Computed values

[r2SCAN] perovskite-type RbNbO3 (space group Amm2, orthorhombic): maximum electromechanical coupling coefficient k_t² = 59.8 %, largest e33 over all crystal orientations = 3.94 C m⁻², piezoelectric voltage coefficient g33 along the direction of its maximum = 260.9 mV m/N, dh = 29.9 pC/N, minimum principal piezoelectric strain coefficient for a field along the polar axis = -11.0 pC/N, maximum thickness-shear mode (TSM) coupling k² = 96.3 %
[r2SCAN] wurtzite-derived MgGeN2: maximum electromechanical coupling coefficient k_t² = 6.1 %, maximum longitudinal piezoelectric coefficient d33 = 6.1 pC/N, largest e33 over all crystal orientations = 1.25 C m⁻², maximum e31,f = 1.09 C m⁻², piezoelectric voltage coefficient g33 along the direction of its maximum = 64.5 mV m/N, highest thin-film figure of merit for energy harvesting (e31,f²/ε) = 13.4 GPa
[r2SCAN] AgBS2 (space group I-42d, tetragonal): maximum electromechanical coupling coefficient k_t² = 0.6 %, largest e33 over all crystal orientations = 0.27 C m⁻², maximum e31,f = 0.43 C m⁻², piezoelectric voltage coefficient g33 along the direction of its maximum = 79.9 mV m/N, highest thin-film figure of merit for energy harvesting (e31,f²/ε) = 2.2 GPa, dh = 0.0 pC/N
[r2SCAN] Mg2SnGeN4 (space group Pmn21, orthorhombic): maximum electromechanical coupling coefficient k_t² = 6.7 %, maximum longitudinal piezoelectric coefficient d33 = 7.0 pC/N, largest e33 over all crystal orientations = 1.28 C m⁻², maximum e31,f = 1.09 C m⁻², piezoelectric voltage coefficient g33 along the direction of its maximum = 69.5 mV m/N, highest thin-film figure of merit for energy harvesting (e31,f²/ε) = 12.5 GPa
[r2SCAN+rVV10, with HSE06's ε∞] rambergite (MnS): maximum electromechanical coupling coefficient k_t² = 1.2 %, piezoelectric voltage coefficient g33 along the direction of its maximum = 90.3 mV m/N, highest thin-film figure of merit for energy harvesting (e31,f²/ε) = 1.5 GPa, maximum thickness-shear mode (TSM) coupling k² = 2.9 %
[r2SCAN] barium molybdenum oxide Ba2MoO5 (space group Pna21, orthorhombic): maximum electromechanical coupling coefficient k_t² = 18.7 %, maximum longitudinal piezoelectric coefficient d33 = 27.7 pC/N, largest e33 over all crystal orientations = 2.67 C m⁻², maximum e31,f = 1.16 C m⁻², piezoelectric voltage coefficient g33 along the direction of its maximum = 78.4 mV m/N, highest thin-film figure of merit for energy harvesting (e31,f²/ε) = 5.1 GPa
[r2SCAN] barium titanium oxide BaTi2O5 (space group C2, monoclinic): maximum electromechanical coupling coefficient k_t² = 4.6 %, maximum longitudinal piezoelectric coefficient d33 = 9.9 pC/N, largest e33 over all crystal orientations = 1.65 C m⁻², maximum e31,f = 0.66 C m⁻², piezoelectric voltage coefficient g33 along the direction of its maximum = 37.7 mV m/N, highest thin-film figure of merit for energy harvesting (e31,f²/ε) = 1.7 GPa
[r2SCAN] LiMgScWN4 (space group Pc): maximum electromechanical coupling coefficient k_t² = 31.0 %, maximum longitudinal piezoelectric coefficient d33 = 36.2 pC/N, largest e33 over all crystal orientations = 2.85 C m⁻², maximum e31,f = 2.20 C m⁻², piezoelectric voltage coefficient g33 along the direction of its maximum = 142.1 mV m/N, highest thin-film figure of merit for energy harvesting (e31,f²/ε) = 26.5 GPa
[r2SCAN] scandium aluminum nitride ScAl2N3 (space group Cmc21, orthorhombic): maximum electromechanical coupling coefficient k_t² = 19.8 %, maximum longitudinal piezoelectric coefficient d33 = 19.9 pC/N, largest e33 over all crystal orientations = 2.67 C m⁻², maximum e31,f = 2.41 C m⁻², piezoelectric voltage coefficient g33 along the direction of its maximum = 103.6 mV m/N, highest thin-film figure of merit for energy harvesting (e31,f²/ε) = 36.8 GPa
[r2SCAN+rVV10] BaZnSnS4 (space group Ama2): maximum electromechanical coupling coefficient k_t² = 0.4 %, maximum longitudinal piezoelectric coefficient d33 = 3.1 pC/N, largest e33 over all crystal orientations = 0.17 C m⁻², maximum e31,f = 0.17 C m⁻², piezoelectric voltage coefficient g33 along the direction of its maximum = 37.8 mV m/N, highest thin-film figure of merit for energy harvesting (e31,f²/ε) = 0.4 GPa
[a symmetry test for piezoelectricity] clinometaborite (HBO2): maximum electromechanical coupling coefficient k_t² = 0.0 %, maximum longitudinal piezoelectric coefficient d33 = 0.0 pC/N, magnitude of the longitudinal piezoelectric coefficient d33 along c = 0.0 pC/N, largest e33 over all crystal orientations = 0.00 C m⁻², maximum e31,f = 0.00 C m⁻², piezoelectric voltage coefficient g33 along the direction of its maximum = 0.0 mV m/N
[r2SCAN] 4H-AlN: maximum electromechanical coupling coefficient k_t² = 2.9 %, maximum longitudinal piezoelectric coefficient d33 = 2.8 pC/N, largest e33 over all crystal orientations = 0.99 C m⁻², maximum e31,f = 0.64 C m⁻², piezoelectric voltage coefficient g33 along the direction of its maximum = 35.3 mV m/N, highest thin-film figure of merit for energy harvesting (e31,f²/ε) = 5.2 GPa
[r2SCAN] lithium magnesium titanium oxide Li2MgTiO4 (space group Pmn21, orthorhombic): maximum electromechanical coupling coefficient k_t² = 22.8 %, maximum longitudinal piezoelectric coefficient d33 = 30.2 pC/N, largest e33 over all crystal orientations = 1.34 C m⁻², maximum e31,f = 1.50 C m⁻², piezoelectric voltage coefficient g33 along the direction of its maximum = 256.4 mV m/N, highest thin-film figure of merit for energy harvesting (e31,f²/ε) = 25.5 GPa
[r2SCAN] LiHoMgWN4 (space group I-4, tetragonal): maximum electromechanical coupling coefficient k_t² = 1.9 %, maximum longitudinal piezoelectric coefficient d33 = 6.0 pC/N, largest e33 over all crystal orientations = 0.56 C m⁻², maximum e31,f = 1.19 C m⁻², piezoelectric voltage coefficient g33 along the direction of its maximum = 54.6 mV m/N, highest thin-film figure of merit for energy harvesting (e31,f²/ε) = 15.3 GPa
[r2SCAN] LiMgGeSi2N5 (space group P21, monoclinic): maximum electromechanical coupling coefficient k_t² = 5.3 %, maximum longitudinal piezoelectric coefficient d33 = 4.7 pC/N, largest e33 over all crystal orientations = 1.23 C m⁻², maximum e31,f = 0.76 C m⁻², piezoelectric voltage coefficient g33 along the direction of its maximum = 52.0 mV m/N, highest thin-film figure of merit for energy harvesting (e31,f²/ε) = 6.6 GPa
[r2SCAN] Rb3KBa4Ti4Nb4O24 (space group Cm, monoclinic): maximum electromechanical coupling coefficient k_t² = 50.9 %, maximum longitudinal piezoelectric coefficient d33 = 225.8 pC/N, largest e33 over all crystal orientations = 5.51 C m⁻², maximum e31,f = 11.14 C m⁻², piezoelectric voltage coefficient g33 along the direction of its maximum = 141.0 mV m/N, highest thin-film figure of merit for energy harvesting (e31,f²/ε) = 110.1 GPa